First-principles data

FeCu12In3 [P4/mmm, No. 123] (under uniaxial strain of +4.5% in the [100] direction, other dimensions fixed) was studied in HSE06 hybrid DFT, where its calculated E_gap equals 0.0 eV. EuLi4P3 [P4/mmm, No. 123] was studied in HSE06 hybrid DFT, where its formation energy from the elements equals -0.8 eV per atom. Within DSH, NaO2Cl [C2/c, No. 15] is found to have a calculated E_gap of 7.0 eV. Within OFR2, HfZrB4 [P6/mmm, No. 191] is found to have a volume of 10 Å^3/atom. Within DFT-LDA, Zr4Cr2IrRh [P4/mmm, No. 123] is found to have a net spin moment of 0.2 Bohr magnetons per atom. Within PET-OMat-S (machine-learned potential), CaHfN2 [Pmmn, No. 59] is found to have a softest optical mode frequency at q = 0 (negative if unstable) of -42.24 cm-1. Co6PtPd [P4/mmm, No. 123] (uniaxial [110] strain of +2.4%) was studied in DFT (PBEsol), where its volume equals 12 Å^3/atom. Within vdW-DF, WMoAs2Br2 [P3m1, No. 156] (biaxial ε∥ = -2%, (0001) plane) is found to have a calculated E_gap of 0.5 eV. Within r²SCAN-L, MnAl2Sn [P6_3/mmc, No. 194] (remark: doubtful: it includes the strain energy of another functional's geometry) is found to have a formation energy from the elements of 0.1 eV per atom. A 2D form of HfZrTaS6 (both in-plane lattice constants changed by +1.2%) was studied in DFT (PBEsol) (remark: doubtful), where its electron work function equals 5.3 eV. Within DFT (PBEsol), MoAl2 [I4/mmm, No. 139] (at the lattice parameters of CoAl2) is found to have an electronic density of states near the Fermi level (within about 0.2 eV) of 0.807 states/eV per atom and a Fermi-surface average of vF of 3.322 10⁵ m/s. ScInSe2 [P-3m1, No. 164] was studied in SG4, where its bulk elastic modulus equals 46 GPa.